Simulation summary

Ru at the Σ5 (310)[001] symmetric tilt grain boundary in fcc Rh, substituting for Rh 2.3 Å from the boundary plane, one solute atom per 0.91 nm²
functional: DFT (r2SCAN)
remark: this method missed its lab check
segregation energy ΔE_seg from a bulk Rh substitutional site (negative if bound): 0.01 eV

Zn at the coincidence interface of Rh(111) with Ti-terminated TiN(111), one solute atom per 1.00 nm², matched at 16:13 surface cells, rotated by 13.9°, TiN strained by -0.4% and -0.4%
functional: DFT (r2SCAN)
remark: not checked against measurements; an idealized interface, with no sites tried inside the TiN
impurity segregation energy from substitutional solution in bulk rhodium, energetically most favourable site (negative if bound): -0.15 eV